First-principles data

PBEsol on rescaled r2SCAN geometries gives cleavage through a sheet of Al on Cu sites in the (111) plane of copper (Fm-3m) (aluminum sheet concentration 9.04/nm², equivalent to 1 in every 2 primitive planar cells, neutral supercell, split at an interlayer distance of 2.06 Å) (remark: the same calculation in r2SCAN missed its lab check) a change in relaxed ideal work of fracture per Al atom (energy at the new surface minus that in the bulk, negative if embrittling) of -0.28 eV and a relative change in relaxed W_sep vs. the pure crystal of -12.5 %.
RPBE on rescaled r2SCAN geometries gives cleavage through a sheet of Al on Ni sites in the (110) plane of nickel monoaluminide (Pm-3m) (areal density 2.16 Al nm⁻² (1 in every 4 primitive cells of the plane), uncharged cell, interlayer spacing at the cut 2.02 Å, Ni and Al exposed on both surfaces) (remark: not checked against measurements) a change in relaxed ideal work of fracture per Al atom (energy at the new surface minus that in the bulk, negative if embrittling) of -1.13 eV, a relative change in relaxed W_sep vs. the pure crystal of -13.1 % and a relaxed work of separation W_sep (both surfaces combined) of 2.50 J/m2.